G0W0@ωB97X-D3(BJ)//ωB97X-D3(BJ) predicts that gaseous Co(C2Me2)(CO)2(NO) (name: (2-butyne)dicarbonyl(nitrosyl)cobalt) (remark: not checked against measurements; spin-contaminated) has an EB of occupied level 7 (numbered from the HOMO, degenerate levels grouped) of 9.5 eV, an EB of occupied level 8 (numbered from the HOMO, degenerate levels grouped) of 9.5 eV, an EB of occupied level 9 (numbered from the HOMO, degenerate levels grouped) of 10.4 eV, an EB of occupied level 10 (numbered from the HOMO, degenerate levels grouped) of 10.6 eV, an EB of occupied level 11 (numbered from the HOMO, degenerate levels grouped) of 10.9 eV and an EB of occupied level 12 (numbered from the HOMO, degenerate levels grouped) of 11.2 eV.

HSE06 hybrid DFT gives a K interstitial adjacent to a Mg-on-Si substitution in α-quartz silica (space group P3221) (charge 0, spin 1/2, about C1 symmetry, nucleus: O with 1 Si at 1.61 Å, 1 Mg at 2.03 Å and 1 K at 2.43 Å, 2.37 Å from the atom with the most spin) (remark: HSE06, which gave the structure, may spread the hole too far) a principal component of A(¹⁷O) with the smallest absolute value of -21.1 MHz, a ¹⁷O principal hyperfine coupling constant (middle by magnitude) of -22.0 MHz, a largest-magnitude principal value of the ¹⁷O hyperfine tensor of -189 MHz and a core-polarisation term of the isotropic ¹⁷O HFCC of 46.0 MHz.

rev-vdW-DF2//r²SCAN+rVV10 gives the etch step (*N)2(*NH)Si(OH) + HF(g) + NH3(g) → (*N)(*NH)SiF(OH) + *NH + NH3(g) (HF breaking the Si-N back bond (to *N), with NH3 as the proton's relay) on β-Si3N4(0001) with 6.0 OH and 6.0 NH per nm² (1.50 nm² cell) (remark: r2SCAN+rVV10 missed its lab check on barriers; a higher saddle may lie on the way; a proton is already shared or passed in the adsorbed state; the saddle covers only a later part of the step; the surface is metastable, as it has a lower form) an activation barrier relative to the adsorbed reactants of 1.43 eV and a maximum energy increase from any state to any later state along the reaction path, counting desorption of 1.57 eV.

DFT-LDA gives ZnO in the NaCl (B1) structure with 4.17% gallium on the metal sites and compensating metal vacancies on 2.08% of them (no applied stress, one SQS realization with cell contents Zn45Ga2O48) (remark: the same calculation in r2SCAN+rVV10 missed its lab check) a total energy relative to the wurtzite structure of 183.9 meV per formula unit.

r²SCAN+rVV10 predicts that scandium-doped HfO2, antipolar orthorhombic phase (Pbca), 12.5% of cation sites doped, 3.12% of oxygen sites vacant as compensation (lattice-matched to the polar phase's (001) plane under 0% biaxial strain, own minimum-energy orientation, cation disorder from a single Hf28Sc4O62 SQS) (remark: not checked against measurements) has an energy difference from the polar Pca2_1 film, E − E_film(Pca2_1) of -9.3 meV per formula unit.

RPBE//r²SCAN+rVV10 gives the reaction Y* + 3 F* + CH3OH(g) → Y vacancy + YF2(OCH3)(g) + HF(g) at a top Y atom (originally bonded to 3 O and 3 F) on fluorinated bixbyite Y2O3(111), with 3.1 F per nm² (1.94 nm² cell) (remark: r2SCAN+rVV10 missed its lab check on which materials etch) a total reaction energy per atom removed of 6.69 eV.

r²SCAN+rVV10 predicts that the etch step (*Ge)2(*SiH)Ge• + IF5(g) → (*Ge)2(*SiH)GeF + IF4(g) (the dangling bond taking F from IF5) on Si0.5Ge0.5(100)(2×1) with two H per dimer (one on each atom) (1.22 nm² supercell) (remark: one random arrangement of the alloy; other bonds change too) has a change in zero-point energy from isolated reactants to isolated products of -0.06 eV.

HSE06 hybrid DFT predicts that a N-on-O substitution adjacent to a Ca-on-Hf substitution in monoclinic hafnium oxide (charge +2, spin 1/2, on the O site with 3 Hf at a mean 2.08 Å, about C1 symmetry, nucleus: O with 1 N at 1.35 Å, 2 Hf at 2.17 to 2.55 Å and 1 Ca at 2.26 Å, 1.35 Å from the atom with the most spin) has an atomic p spin population ρp (PAW sphere) of 0.118 electrons.